First-principles data

When LuHfMnNi2 (space group Pmmn) (2 + 2 superlattice) is calculated with DFT-r2SCAN, the Lu–neighbour distance averaged over the 15 closest atoms is 3.081 Å.
When Li2TiCrSe4 (space group No. 10) is calculated with MACE-MPA-0 (machine-learned potential), the average volume per atom is 19.0 Å³ per atom.
When MgSiAsP (space group No. 81) (superlattice with 2/2 periodicity) is calculated with DFT-HSE06, the average volume per atom is 22.0 Å³ per atom.
When ZnSiPSb (space group Cc) is calculated with DFT-r2SCAN, the average volume per atom is 22.8 Å³ per atom.